DFT results

According to DFT (r2SCAN), the (010) surface of CoNiAs (Pnma) (7.0 Å film) has a density of states within about 0.2 eV of the Fermi level of 0.682 states/eV per atom. According to r2SCAN+rVV10, a sheet of MnGeTe3 (R-3) (1 layer) has a density of states within about 0.2 eV of the Fermi level of 0.504 states/eV per atom, a spin polarisation near the Fermi level of 99.65 % and a largest spin moment on one atom of 4.232 μB. At the r2SCAN-L level, a (001) slab of YbNi4P2 (P42/mnm) (8.8 Å thick) shows a density of states within about 0.2 eV of the Fermi level of 0.814 states/eV per atom. According to optB86b-vdW, the (100) surface of Au3Ag4 (C2/m) (12.3 Å film) (remark: doubtful) has a density of states within about 0.2 eV of the Fermi level of 0.262 states/eV per atom. According to DFT (LDA), a sheet of Hf3V2S10 (C2/m) (1 layer) has a density of states within about 0.2 eV of the Fermi level of 0.394 states/eV per atom, a spin polarisation near the Fermi level of 81.16 % and a largest spin moment on one atom of 0.944 μB. According to DFT-PBEsol, a (111) slab of L12 VCo3 (4.0 Å thick) (remark: doubtful) has a density of states within about 0.2 eV of the Fermi level of 0.962 states/eV per atom, a spin polarisation near the Fermi level of -20.39 % and a largest spin moment on one atom of 1.197 μB. At the DFT (r2SCAN) level, a (10-10) slab of Sc3Pt2Sn3 (P-62m) (6.4 Å thick) shows a density of states within about 0.2 eV of the Fermi level of 0.575 states/eV per atom. According to DFT-PBEsol, a (110) slab of MgPd2Cu (Fm-3m) (8.6 Å thick) has a density of states within about 0.2 eV of the Fermi level of 0.248 states/eV per atom.